## ZrScNi4Si4 (Cmmm)
PBEsol results
mean bond length at the Zr site for 16-fold coordination: 2.966 Å